First-principles data

Crystal, Symmetry, System, Functional, Change in total magnetic moment of the cell on adding one H atom [μB]
GdLiO₂, Pnma, Hᵢ defect, r²SCAN, 1